Compound  Space group  Case  Method  Result
B2 MoTa  -  -  MS2  energy of formation -0.19 eV per atom
AlGaP2  R3m  on the lattice of GaAlAs2  SevenNet-0 (machine-learned potential)  elastic constant C44 34.98 GPa; Poisson's ratio (Hill average) 0.157; longitudinal speed of sound in a polycrystal 5.690 km/s; transverse speed of sound in a polycrystal 3.631 km/s; elastic Debye temperature 414.0 K
Zn4SSeTe2  Pm  -  PBE0@PBE  calculated smallest direct gap 1.894 eV
TiSi2O6  C222  -2.4% uniaxial strain along [010], other dimensions held  PBEsol  calculated smallest direct gap 4.280 eV